First-principles data

## wurtzite phase of bulk Al0.67Sc0.33N, ordered alloy with zigzag chains of the rarer cation, at +1% biaxial strain in its (0001) plane
r2SCAN+rVV10 results
remark: not checked against measurements
spontaneous polarization normal to (0001) (counted from the layered hexagonal structure): 98.9 μC/cm²